First-principles data

Within HSE06, a pair made of a substitutional indium atom and a carbon interstitial in Si (charge 0, spin 1/2, about Cs symmetry, nucleus: Si with 4 Si at 2.33 to 2.36 Å, 3.16 Å from the atom with the most spin, mean of 2 alike) (remark: sensitive to the k-mesh; rough, as it's sensitive to the k-mesh; the isotropic part lacks core polarization) is found to have a smallest-magnitude principal value of the ²⁹Si hyperfine tensor of -29.3 MHz, a ²⁹Si principal hyperfine coupling constant (intermediate in magnitude) of -30.3 MHz and a largest-magnitude principal value of the ²⁹Si hyperfine tensor of -44.2 MHz.